Computed values

Within r²SCAN+rVV10, BaSn2Sb2 (R-3m) is found to have a mean Bader basin volume (Ba) of 29.6 Å³, a mean Bader basin volume (Sn) of 28.8 Å³ and a mean Bader basin volume (Sb) of 41.3 Å³.
Pu2SeS2 (Immm) was studied in r²SCAN+rVV10 shifted to the HSE06 gap, where its refractive index at 589 nm (along a) equals 3.05, its refractive index at 589 nm (along b) equals 2.73 and its refractive index at 589 nm (along c) equals 3.04.
Within DFT (r2SCAN), Pd12Zn3As (P4/mmm) is found to have a mean interband ε2 from 800 to 2500 nm of 48.
Rb3ZnO3 (C2/m) was studied in DFT (r2SCAN), where its site moments (Zn) equals 0.10 μB.